[DFT (r2SCAN)] MgRh4In3 (I4/mmm): unscreened plasma energy of free electrons = 4.55 eV, least unscreened plasma energy over polarisations = 4.39 eV, lowest plasmon = 14.35 eV, sunlight absorbed by an opaque piece = 45 %, daylight through a 10 nm film = 26 %, width of hyperbolic range = 0.00 eV
[r²SCAN+rVV10] C2H3ClCuN (Pnma): electrons per atom (filled shells, Cu 3d) = 9.8, band centre from the valence band top (filled shells, Cu 3d) = -0.83 eV, electrons per atom (filled shells, C 2p) = 2.7, band centre from the valence band top (filled shells, C 2p) = -6.74 eV, electrons per atom (filled shells, N 2p) = 3.7, band centre from the valence band top (filled shells, N 2p) = -5.79 eV
[DFT (r2SCAN)] K3Mo2O7Br (P6_3/mmc): calculated least direct gap = 3.50 eV
[DFT (r2SCAN)] SmPtAs (P6_3/mmc): electrons per atom (filled shells, Sm 5d) = 2.1, band centre from the Fermi level (filled shells, Sm 5d) = -3.18 eV, electrons per atom (filled shells, Pt 5d) = 9.0, band centre from the Fermi level (filled shells, Pt 5d) = -3.68 eV, electrons per atom (filled shells, As 4s) = 1.5, band centre from the Fermi level (filled shells, As 4s) = -11.92 eV
[DFT (r2SCAN)] CaLaRh2N2 (P-4m2): bulk modulus = 124 GPa
[r²SCAN+rVV10] LiInSnSe4 (I-4): hole mass (in the ab plane) = 1.2 m_e, hole mass (along c) = 1.1 m_e
[r²SCAN+rVV10] C13H9ClN2O2S (P-1): electron density of states mass = 8.0 m_e, effective density of conduction states at 300 K = 5.7e+20 per cm³, distance to the next conduction band = 0.22 eV, hole mass = 4.3 m_e, hole density of states mass = 5.4 m_e, effective density of valence states at 300 K = 3.2e+20 per cm³
[DFT (r2SCAN)] Co4NiPt (P6/mmm): net moment = 1.52 μB per atom